Computed values

| crystal | symmetry | theory | remark | result |
|---|---|---|---|---|
| Na4U3MoN8 | R-3m | r2SCAN | - | electron effective mass 3.90 m0 |
| LaMgB5O10 | P2_1/c | r²SCAN shifted to the HSE06 gap | - | long-wavelength index of refraction 1.68; ε_inf 2.83; real refractive index (589 nm) 1.69; long-wavelength birefringence 0.028; birefringence value (Δn) at λ = 589 nm 0.029; reciprocal dispersive power 91 |
| ZnGa2TeSe3 | P1 | r²SCAN+rVV10 | - | average volume per atom 25.3 Å³/atom |
| RhCu5 | R32 | r2SCAN | - | nearest-neighbour Cu–Cu distance 2.54 Å; distance between the nearest rhodium and copper atoms 2.56 Å |
| GaTaO4 | Cmmm | r2SCAN | - | elastic shear modulus 110 GPa; E 283 GPa; lateral contraction ratio ν 0.28; density 8.01 g/cm³; bulk modulus −V(∂P/∂V) 206 GPa; universal anisotropy index A^U 1.8 |
| C10H10O7 | P-1 | r²SCAN+rVV10 shifted to the HSE06 gap | - | n (λ = 589 nm, E at 39° to a) 1.47; refractive index at 589 nm in a direction 25° from the b axis 1.87; n (λ = 589 nm, E at 51° to a) 1.88 |
| TaCoB4 | P6/mmm | r2SCAN | - | formation enthalpy -0.36 eV atom⁻¹ |
| Sc2Co2Ge2C | C2/m | r2SCAN | - | magnetic moment per atom 0.00 μB per atom |
| RuPd4Pt5 | P4/mmm | r2SCAN | - | bulk modulus −V(∂P/∂V) 234 GPa |
| Mg14CuSb | P-6m2 | r2SCAN | - | volume-normalized absorption cross section of a small nanosphere in water (400–700 nm) 7.4 μm²/μm³; volume-normalized absorption cross section of a small nanosphere in water (700–1350 nm) 1.8 μm²/μm³ |
| La8CuIn2 | C2/m | r2SCAN | - | avg. Bader vol. (La) 30.4 Å^3; avg. Bader vol. (Cu) 28.8 Å^3; avg. Bader vol. (In) 39.1 Å^3 |
| YbP5 | P2_1 | r2SCAN | - | DOS(E_F) 0.41 per eV per atom |
| TiPd8Sb2 | Immm | r2SCAN | - | formation enthalpy -0.49 eV atom⁻¹ |
| La2Ag2Si3 | Cmcm | r2SCAN | - | intraband plasma frequency 2.35 eV; root-mean-square Fermi velocity 4.57 ×10⁵ m/s; product of electrical resistivity ρ and carrier mean free path λ 44.4 ×10⁻¹⁶ Ω m²; lowest plasma frequency ω_p 1.43 eV; maximum Drude plasma frequency 2.76 eV; product of resistivity and electron mean free path along the most favourable axis 32.5 ×10⁻¹⁶ Ω m² |
| Ti2TaAuC | P4/mmm | r2SCAN | - | unscreened plasma energy of the conduction electrons 2.93 eV; lowest bare plasma energy over all polarisations 2.64 eV; position of the lowest plasmon resonance 9.49 eV; solar absorptivity of the opaque material 49 %; light transmittance τ_v of a 10 nm layer 18 %; width of the energy range where the principal components of Re ε differ in sign 0.00 eV |
| Tl3LaTb2Te6 | C2/m | r²SCAN+rVV10 | - | electron effective mass 0.68 m0 |
| AgPt2F11 | I4/mcm | r2SCAN | - | Ag 4d PDOS at E_F (states/eV/Ag atom) 1.07; Pt 5d PDOS at E_F (states/eV/Pt atom) 1.84; F 2p PDOS at E_F (states/eV/F atom) 0.42 |
| Ba2NdNbO6 | Fm-3m | r2SCAN | - | electron effective mass for density of states calculations 5.4 m0; 300 K effective density of conduction-band states N_C 3.1e+20 cm⁻³; energy separation to the next conduction band 0.00 eV; hole effective mass 2.5 m0; density of states effective mass of holes 7.8 m0; N_v at room temperature 5.5e+20 cm⁻³ |
| CrRh2Ir | P4/mmm | r2SCAN | - | chromium 3d occupation number per atom 4.9; occupied Cr 3d band centre relative to E_F -2.46 eV; rhodium 4d occupation number per atom 8.2; occupied Rh 4d band centre relative to E_F -3.21 eV; iridium 5d occupation number per atom 7.9; occupied Ir 5d band centre relative to E_F -3.42 eV |
| Nb3GaC2 | P6_3/mmc | r2SCAN | metallic, and in good metals electrons carry most of the heat | κ_e (Wiedemann–Franz, 300 K) 11 W/m·K; K/μ 1.57; longitudinal speed of sound 7.23 km/s; shear wave velocity 4.24 km/s; mean sound velocity v_m 4.71 km/s; Debye characteristic temperature 591 K; minimum lattice thermal conductivity 1.6 W/m·K |
| Ag2Au7Al2 | Imm2 | r2SCAN | - | unscreened plasma energy of the conduction electrons 6.25 eV; lowest bare plasma energy over all polarisations 5.67 eV; plasmonic quality factor −ε_1/ε_2 at 633 nm 1.5; solar absorptivity of the opaque material 22 %; light transmittance τ_v of a 10 nm layer 32 %; width of the energy range where the principal components of Re ε differ in sign 0.00 eV |
| Ti4Pd2Zn5 | P2/m | r2SCAN | - | slope of ln(magnetic moment) vs. ln(volume) 1.04; bulk modulus −V(∂P/∂V) 119 GPa |
| K2SrCeSe4 | P2/m | r²SCAN+rVV10 | - | average volume per atom 31.0 Å³/atom |
| TaHTeSe | R3m | r²SCAN+rVV10 | - | calculated smallest direct band-gap energy E_g,dir 2.02 eV; calculated energy gap including spin-orbit interaction 1.29 eV |